Calculated properties

ordered Mg0.75Hg0.25Se in R-3m, No. 166 by r²SCAN (remark: doubtful) -> mean electronic relative permittivity 7.776, long-wavelength refractive index (mean over directions) 2.789
K2PdSe2 in Cmc21, No. 36 by MS-B86bl -> formation energy -0.89 eV/atom